GGA-PBEsol run on beta-GaAlO3, -3% uniaxial strain along [010] finished: conduction-band effective mass = 0.30 m0
GGA-PBEsol run on rhombohedral ZnCdGaAl3O8 [R3m], +0.75% biaxial strain in the (0001) plane finished: conduction-band effective mass = 0.29 m0